DFT results

PBEsol predicts that In11S16 (space group R-3m) has a ρ_calc of 4.70 g/cm^3, a decomposition energy ΔEd (compound minus competing phases) of 27 meV atom⁻¹ and a N(EF) of 0.12 per eV per atom. r2SCAN gives hexagonal Ga2S3 (space group P61) a ρ_calc of 3.56 g/cm^3 and an atomization energy per atom of 3.72 eV/atom. Measurements on Ga2S3 (Cc) find a cohesive energy of 3.92 eV per atom (heats of formation). Measurements on Ga2S3 (α, monoclinic, Cc) find a density of 3.74 g/cm³.